DFT results

* In$_2$GaSb$_3$ (C2/m), C2/m ordered phase: PET-MAD-S 1.6 (machine-learned potential) (remark: doubtful) energy relative to the Immm order -3.163 meV/atom
* Na$_2$GaI$_3$ (C2/m), C2/m ordered phase: PBEsol energy relative to the Immm order 2.828 meV/atom
* Sr$_2$CaMgCl$_8$ (Cmmm): PBEsol energy relative to the Immm order -2.071 meV/atom
* Li$_2$RuO$_3$ (C2/c), C2-ordered, unlike-pair fraction 56%: LDA (remark: doubtful: it includes the strain energy of another functional's geometry) energy relative to the Immm order 0.927 meV/atom
* HfSn$_2$SiO$_8$ (Pmmn): r2SCAN-L (remark: doubtful: it includes the strain energy of another functional's geometry) energy relative to the Immm order -21.18 meV/atom
* NaIn$_2$Br$_3$ (Immm), Imm2 ordered phase: SCAN (remark: doubtful: it includes the strain energy of another functional's geometry) energy relative to the Immm order -0.001 meV/atom
* CaPb2Te3 (C2/m): HSE06 energy relative to the Immm order 4.140 meV/atom